Computed values

formula  space group  method  remark  result
CoNiZn$_2$  P4/mmm  r2SCAN  -  V/N 11.4 Å³ per atom
TiNb$_3$W$_2$Al$_2$  I4mm  SCAN  doubtful: it includes the strain energy of another functional's geometry  enthalpy of formation -0.21 eV atom⁻¹
V$_3$Mo$_3$Al$_2$C$_4$  P3m1  PBEsol  -  V/N 11.5 Å³ per atom
Sr$_2$N$_2$H  C2/c  HISS  -  V/N 17.7 Å³ per atom